r2SCAN-D4/SMD//B3LYP-D4 gives the aqueous cleavage of the Si-N bond of Si(CH3)(OH)2-NHSiH3 (a cluster model of SiCN) by acid hydrolysis with H3O⁺ (3 further explicit waters, etchant at 1 mol/L, associative path) (remark: this method missed its lab check) a Gibbs energy of the reactant complex relative to the separated reactants (25 °C) of 17.4 kJ/mol, a Gibbs energy of the first transition state relative to the separated reactants (Si-O forms, 25 °C) of 42.0 kJ/mol, a Gibbs energy of the intermediate relative to the separated reactants (adduct, 25 °C) of 25.5 kJ/mol, a Gibbs energy of the second transition state relative to the separated reactants (Si-N breaks and H transfer, 25 °C) of 32.8 kJ/mol and a Gibbs energy of the product complex relative to the separated reactants (25 °C) of -33.8 kJ/mol.
LC-ωPBE-D3(BJ)/SMD//B3LYP-D4 gives the wet-etch step in which aqueous HF₂⁻ cleaves SiHF₂-H at the Si-H bond (3 additional explicit water molecules, 1 M etchant, associative mechanism) (remark: this method missed its lab check) a Gibbs energy of the reactant complex relative to the separated reactants (25 °C) of 31.3 kJ/mol, a Gibbs energy of the first intermediate relative to the separated reactants (adduct, 25 °C) of -4.0 kJ/mol, a Gibbs energy of the second intermediate relative to the separated reactants (adduct, 25 °C) of 27.0 kJ/mol, a Gibbs energy of the third transition state relative to the separated reactants (Si-H breaks and H transfer, 25 °C) of 38.5 kJ/mol and a Gibbs energy of the product complex relative to the separated reactants (25 °C) of -109.2 kJ/mol.
LC-ωPBE-D3(BJ)/SMD//B3LYP-D4 predicts that the aqueous oxidation of the Si-Si bond of SiH-Si under the dimer of a nine-atom cage cut from Si(100) and capped with H (a cluster model of silicon) by peracetic acid (3 further explicit waters, etchant at 1 mol/L, one-step oxidation) (remark: this method missed its lab check) has a Gibbs energy of the reactant complex relative to the separated reactants (25 °C) of 18.2 kJ/mol, a Gibbs energy of the transition state relative to the separated reactants (2 Si-O bonds form, Si-Si breaks, O-O breaks and 4 H transfers, 25 °C) of 131.5 kJ/mol and a Gibbs energy of the product complex relative to the separated reactants (25 °C) of -450.0 kJ/mol.
ωB97M-V/SMD//B3LYP-D4 gives the oxidative attack of HO₂⁻ on the Si–Si bond of the SiH(OH)₂–SiH₃ cluster model of Si in water (multistep oxidation in 1 M etchant with 3 extra explicit solvent waters) (remark: this method missed its lab check) a Gibbs energy of the reactant complex relative to the separated reactants (25 °C) of -13.6 kJ/mol, a Gibbs energy of the first transition state relative to the separated reactants (Si-O forms, 25 °C) of 12.2 kJ/mol, a Gibbs energy of the intermediate relative to the separated reactants (adduct, 25 °C) of -5.1 kJ/mol, a Gibbs energy of the second transition state relative to the separated reactants (Si-O forms, Si-Si breaks, O-O breaks and H transfer, 25 °C) of 14.8 kJ/mol and a Gibbs energy of the product complex relative to the separated reactants (25 °C) of -557.2 kJ/mol.
PBE0-D3(BJ)/SMD//B3LYP-D4 gives the NH₂O⁻-induced splitting of the Si–N bond of the water-solvated silicon nitride cluster Si(NH₂)₃-NH₂ (3 additional explicit water molecules, 1 M etchant, associative mechanism) (remark: this method missed its lab check) a Gibbs energy of the reactant complex relative to the separated reactants (25 °C) of 16.8 kJ/mol, a Gibbs energy of the first transition state relative to the separated reactants (Si-O forms, 25 °C) of 56.7 kJ/mol, a Gibbs energy of the first intermediate relative to the separated reactants (adduct, 25 °C) of 39.2 kJ/mol, a Gibbs energy of the second transition state relative to the separated reactants (H transfer, 25 °C) of 36.6 kJ/mol, a Gibbs energy of the second intermediate relative to the separated reactants (adduct, 25 °C) of 21.7 kJ/mol and a Gibbs energy of the third transition state relative to the separated reactants (Si-N breaks, 25 °C) of 36.7 kJ/mol.
ωB97M-V/SMD//B3LYP-D4 gives the breaking of the silicon–oxygen bond of Si(OH)₃–OB(OH)₂, a molecular model of borosilicate glass, by HF together with the H₃O⁺ ion in water (explicit solvation by 3 extra waters, 1 molar etchant in preassociated form, associative channel) (remark: this method missed its lab check) a Gibbs energy of the reactant complex relative to the separated reactants (25 °C) of 22.9 kJ/mol, a Gibbs energy of the first transition state relative to the separated reactants (Si-F forms and 2 H transfers, 25 °C) of 57.1 kJ/mol, a Gibbs energy of the intermediate relative to the separated reactants (adduct, 25 °C) of 21.3 kJ/mol, a Gibbs energy of the second transition state relative to the separated reactants (Si-O breaks and 2 H transfers, 25 °C) of 41.2 kJ/mol and a Gibbs energy of the product complex relative to the separated reactants (25 °C) of 4.7 kJ/mol.
ωB97M-V/C-PCM//B3LYP-D4 gives the aqueous oxidation of the Si-Si bond of SiH2-SiH2 in the ring SiH2(SiH2)3 (a cluster model of amorphous silicon) by HO2⁻ (multistep oxidation in 1 M etchant with 3 extra explicit solvent waters) (remark: this method missed its lab check) a Gibbs energy of the reactant complex relative to the separated reactants (25 °C) of 15.3 kJ/mol, a Gibbs energy of the first transition state relative to the separated reactants (Si-O forms, 25 °C) of 18.7 kJ/mol, a Gibbs energy of the first intermediate relative to the separated reactants (with the bond whole, 25 °C) of -6.5 kJ/mol, a Gibbs energy of the second transition state relative to the separated reactants (Si-Si breaks, 25 °C) of 3.4 kJ/mol, a Gibbs energy of the second intermediate relative to the separated reactants (with the bond broken and nothing in its place, 25 °C) of -23.2 kJ/mol and a Gibbs energy of the third transition state relative to the separated reactants (Si-O forms and O-O breaks, 25 °C) of 16.0 kJ/mol.
ωB97M-V/C-PCM//B3LYP-D4 predicts that Si–O bond cleavage in the low-k organosilicate cluster model Si(CH₃)₃–OSiH₃ by two HF molecules in aqueous solution (direct reaction with 1 M pre-associated etchant without forming an adduct, 3 extra explicit solvent waters) (remark: this method missed its lab check) has a Gibbs energy of the reactant complex relative to the separated reactants (25 °C) of 34.2 kJ/mol, a Gibbs energy of the transition state relative to the separated reactants (Si-F forms, Si-O breaks and 5 H transfers, 25 °C) of 100.8 kJ/mol and a Gibbs energy of the product complex relative to the separated reactants (25 °C) of 20.3 kJ/mol.
ωB97M-V/C-PCM//B3LYP-D4 predicts that the aqueous cleavage of the Si-O bond of Si(CH(CH3)2)(OH)2-OSiH3 (a cluster model of a low-k film or a silane's monolayer) by HF2⁻ (3 further explicit waters, etchant at 1 mol/L, associative path) (remark: this method missed its lab check) has a Gibbs energy of the reactant complex relative to the separated reactants (25 °C) of 12.2 kJ/mol, a Gibbs energy of the first transition state relative to the separated reactants (Si-F forms, 25 °C) of 63.9 kJ/mol, a Gibbs energy of the intermediate relative to the separated reactants (adduct, 25 °C) of 53.1 kJ/mol, a Gibbs energy of the second transition state relative to the separated reactants (Si-O breaks and H transfer, 25 °C) of 58.5 kJ/mol and a Gibbs energy of the product complex relative to the separated reactants (25 °C) of 19.0 kJ/mol.
ωB97M-V/SMD//B3LYP-D4 gives the aqueous cleavage of the Si-H bond of Si(SiH3)(SnH3)(OH)-H (a cluster model of SiGeSn) by HF2⁻ (3 further explicit waters, etchant at 1 mol/L, direct path with no adduct) (remark: this method missed its lab check) a Gibbs energy of the reactant complex relative to the separated reactants (25 °C) of 21.1 kJ/mol, a Gibbs energy of the transition state relative to the separated reactants (Si-F forms, Si-H breaks and 3 H transfers, 25 °C) of 120.5 kJ/mol and a Gibbs energy of the product complex relative to the separated reactants (25 °C) of -62.5 kJ/mol.
LC-ωPBE-D3(BJ)/SMD//B3LYP-D4 gives the breaking of the silicon–oxygen bond of Si(OH)₃–OB(OH)₂, a molecular model of borosilicate glass, by the F⁻ anion in water (3 additional explicit water molecules, 1 M etchant, associative mechanism) (remark: this method missed its lab check) a Gibbs energy of the reactant complex relative to the separated reactants (25 °C) of 13.3 kJ/mol, a Gibbs energy of the first transition state relative to the separated reactants (Si-F forms, 25 °C) of 43.2 kJ/mol, a Gibbs energy of the intermediate relative to the separated reactants (adduct, 25 °C) of 18.4 kJ/mol, a Gibbs energy of the second transition state relative to the separated reactants (Si-O breaks, 25 °C) of 56.5 kJ/mol and a Gibbs energy of the product complex relative to the separated reactants (25 °C) of 24.4 kJ/mol.
r2SCAN-D4/SMD//B3LYP-D4 gives the reaction of HF with In(OH)₂(H₂O)–PH₂ (model compound for InP) that cleaves the In–P linkage in aqueous solution (no further explicit waters, etchant at 1 mol/L, a path on which the metal first binds the new group) (remark: this method missed its lab check; includes the metal's uptake of water; the metal may hold too few waters) a Gibbs energy of the reactant complex relative to the separated reactants (25 °C) of -38.0 kJ/mol, a Gibbs energy of the first transition state relative to the separated reactants (2 H transfers, 25 °C) of 41.4 kJ/mol, a Gibbs energy of the first intermediate relative to the separated reactants (with the bond whole and no new group other than water on the metal, 25 °C) of 11.6 kJ/mol, a Gibbs energy of the second transition state relative to the separated reactants (In-F forms and H transfer, 25 °C) of 33.1 kJ/mol, a Gibbs energy of the second intermediate relative to the separated reactants (with the bond whole and a new group other than water on the metal, 25 °C) of -14.4 kJ/mol and a Gibbs energy of the third transition state relative to the separated reactants (In-P breaks, 25 °C) of 8.3 kJ/mol.